Simulation summary

1. Ge₂SnSiO₈ (space group #1): LAK (remark: doubtful: it includes the strain energy of another functional's geometry) enthalpy of formation -2.04 eV atom⁻¹
2. CuAgAl2Se4 (space group I-4): PBE+U (remark: doubtful: it includes the strain energy of another functional's geometry) enthalpy of mixing ΔH_mix from the I-42d end members CuAlSe₂ and AgAlSe₂ 6.773 meV atom⁻¹
3. Cu2TlTe2 (space group I4/mmm), neutral Tl-on-Te antisite, 25-atom cell, from the pure elements: rSCAN (remark: doubtful: it includes the strain energy of another functional's geometry) defect formation enthalpy ΔH_f 1.12 eV
4. InGaAl₂O₆ (space group #8): MACE-MPA-0 (machine-learned potential) V/N 11.2 Å³ per atom